Zr₃Ge₃N₈ (space group R3, rhombohedral), -1% biaxial strain in the (0001) plane; PBEsol; strain energy per atom 2.325 meV atom⁻¹; average in-plane stress (tensile positive) -2.833 GPa
hcp Co (space group P63/mmc), -1% uniaxial strain along [0001]; MACE-MPA-0 (machine-learned potential); strain energy per atom 1.210 meV atom⁻¹; uniaxial stress σ (positive in tension) -3.587 GPa
GeScSbSe₂Te₂ (space group I-4m2, tetragonal), +1.2% uniaxial strain along [001]; r2SCAN; strain energy per atom 1.467 meV atom⁻¹; uniaxial stress σ (positive in tension) 1.413 GPa
W₂S₃Se, free-standing 2D crystal, +1.5% biaxial strain in its plane; GFN1-xTB (tight binding); strain energy per atom 5.536 meV atom⁻¹; avg. in-plane σ2D (tension > 0) 1.909 N/m
β-tin(II) sulfide (space group Cmcm, orthorhombic), -0.8% uniaxial strain along [001]; rev-vdW-DF2; strain energy per atom 0.340 meV atom⁻¹; uniaxial stress σ (positive in tension) -0.522 GPa
antimony tritelluride (Sb₂Te₃), free-standing 2D crystal, +2% biaxial strain in its plane; PBE+D4; strain energy per atom 5.828 meV atom⁻¹; avg. in-plane σ2D (tension > 0) 1.478 N/m
MgSiNSb (space group P3m1, trigonal), +2% uniaxial strain along [0001], other dimensions held; PBEsol; strain energy per atom 2.484 meV atom⁻¹; uniaxial stress σ (positive in tension) 1.931 GPa
GaBP2 (space group R3m), -4.5% biaxial strain in the (0001) plane, other dimensions held; PBEsol; strain energy per atom 56.23 meV atom⁻¹; average in-plane stress (tensile positive) -13.22 GPa
Au₃Cu₂Ag₃ (space group P-4m2, tetragonal), -1.5% biaxial strain in the (001) plane; MACE-MPA-0 (machine-learned potential); strain energy per atom 2.258 meV atom⁻¹; average in-plane stress (tensile positive) -1.526 GPa
wurtzite GaP (space group P63mc), -2% biaxial strain in the (10-10) plane; LDA; strain energy per atom 10.16 meV atom⁻¹; average in-plane stress (tensile positive) -4.068 GPa
GaAl3N4 (space group P3m1), +1.6% uniaxial strain along [0001]; r2SCAN; strain energy per atom 2.997 meV atom⁻¹; uniaxial stress σ (positive in tension) 5.787 GPa
GeSi₄ (space group R3m, rhombohedral), -1% uniaxial strain along [0001]; GFN1-xTB (tight binding); strain energy per atom 0.953 meV atom⁻¹; uniaxial stress σ (positive in tension) -1.350 GPa
AgCl (space group F-43m), +3% uniaxial strain along [110]; GFN1-xTB (tight binding); strain energy per atom 1.340 meV atom⁻¹; uniaxial stress σ (positive in tension) 0.565 GPa
BaCa2PAs (space group P4mm), +1.6% biaxial strain in the (100) plane, other dimensions held; SevenNet-l3i5 (machine-learned potential); strain energy per atom 3.592 meV atom⁻¹; average in-plane stress (tensile positive) 0.942 GPa
In₆As₅Sb (space group Pm, monoclinic), +1.5% shear strain between [010] and [100]; r2SCAN; strain energy per atom 0.580 meV atom⁻¹; shear stress τ 0.424 GPa
CuCd₂GaS₄ (space group I-42m, tetragonal), -3.6% biaxial strain in the (100) plane, other dimensions held; PET-MAD-S 1.6 (machine-learned potential); strain energy per atom 28.33 meV atom⁻¹; average in-plane stress (tensile positive) -6.233 GPa
Rb₄FeSbCl₁₂ (space group P4/mmm, tetragonal), -2% biaxial strain in the (001) plane; MACE-MPA-0 (machine-learned potential); strain energy per atom 1.718 meV atom⁻¹; average in-plane stress (tensile positive) -0.255 GPa
A15 V3Ge (space group Pm-3n), -3% biaxial strain in the (001) plane; PET-OMat-S (machine-learned potential); strain energy per atom 17.91 meV atom⁻¹; average in-plane stress (tensile positive) -8.082 GPa
MgZnO₂ (space group P-4m2, tetragonal), +2.4% biaxial strain in the (001) plane; rigid-ion Morse (force field); strain energy per atom 2.395 meV atom⁻¹; average in-plane stress (tensile positive) 1.232 GPa
boron nitride (BN) (space group P-6m2, hexagonal), +2% biaxial strain in the (0001) plane; rev-vdW-DF2; strain energy per atom 22.51 meV atom⁻¹; average in-plane stress (tensile positive) 19.78 GPa
MgZnSn₂O₆ (space group R3, rhombohedral), +2% biaxial strain in the (0001) plane; rigid-ion Morse (force field); strain energy per atom 9.444 meV atom⁻¹; average in-plane stress (tensile positive) 6.525 GPa
InAl₃O₆ (space group R32, rhombohedral), -1% biaxial strain in the (0001) plane; PET-OMAD-S+D3(BJ) (machine-learned potential); strain energy per atom 2.845 meV atom⁻¹; average in-plane stress (tensile positive) -4.947 GPa
Sn2SSe (space group R-3m), -1.5% biaxial strain in the (11-20) plane; LAK; strain energy per atom 3.643 meV atom⁻¹; average in-plane stress (tensile positive) -1.432 GPa
39R-SiC (space group R3m), +1.5% biaxial strain in the (11-20) plane; MACE-MPA-0 (machine-learned potential); strain energy per atom 7.475 meV atom⁻¹; average in-plane stress (tensile positive) 7.431 GPa
Ba₂SrTi₃O₉ (space group Pmm2, orthorhombic), +2% uniaxial strain along [010], other dimensions held; MACE-MPA-0 (machine-learned potential); strain energy per atom 4.102 meV atom⁻¹; uniaxial stress σ (positive in tension) 4.866 GPa
Ga4N2PAs (space group I-42m), +2% biaxial strain in the (110) plane; PBEsol; strain energy per atom 7.955 meV atom⁻¹; average in-plane stress (tensile positive) 3.898 GPa
Al₂PAs (space group P-4m2, tetragonal), +1.8% shear strain between [100] and [001]; PBE; strain energy per atom 1.246 meV atom⁻¹; shear stress τ 1.002 GPa
Ge₅Si₃ (space group Pmm2, orthorhombic), +1.5% uniaxial strain along [100]; MACE-MPA-0 (machine-learned potential); strain energy per atom 1.735 meV atom⁻¹; uniaxial stress σ (positive in tension) 1.663 GPa
LaYAl₂O₆ (space group P4/mmm, tetragonal), +1.6% uniaxial strain along [001], other dimensions held; SevenNet-l3i5 (machine-learned potential); strain energy per atom 2.635 meV atom⁻¹; uniaxial stress σ (positive in tension) 4.869 GPa
Ga₂PAs (space group Cm, monoclinic), +4.5% biaxial strain in the (001) plane, other dimensions held; GFN1-xTB (tight binding); strain energy per atom 37.86 meV atom⁻¹; average in-plane stress (tensile positive) 5.268 GPa
ScGa₂AlO₆ (space group R3, rhombohedral), -0.5% uniaxial strain along [11-20]; MACE-MPA-0 (machine-learned potential); strain energy per atom 0.196 meV atom⁻¹; uniaxial stress σ (positive in tension) -1.235 GPa
stishovite (SiO2) (space group P42/mnm), +2.4% uniaxial strain along [110], other dimensions held; PBEsol; strain energy per atom 8.043 meV atom⁻¹; uniaxial stress σ (positive in tension) 13.09 GPa